Calculations on one CO molecule on free-standing monolayer h-BN with a triangular nine-atom hole (six B and three N) whose 9 rim atoms each carry one H with rev-vdW-DF2 on r2SCAN+rVV10 geometries (remark: r2SCAN+rVV10 missed its lab check on the few such cases measured; partly strain, at r2SCAN+rVV10's lattice constant) yield a permeation transition-state energy relative to the gas phase of 0.024 eV, a barrier to pass through the sheet from its deepest physisorption well of 0.20 eV and an overall permeation barrier measured from the well inside the opening of 0.202 eV. With HSE06-D3(BJ) on r2SCAN+rVV10 geometries, we obtain for one molecule of CO on freestanding holey graphene with one carbon hexagon removed and the 6 C atoms bordering the hole exchanged for N (remark: r2SCAN+rVV10 missed its lab check on the few such cases measured; partly strain, at r2SCAN+rVV10's lattice constant) a permeation transition-state energy relative to the gas phase of 0.22 eV and a permeation barrier from the physisorbed state of 0.42 eV.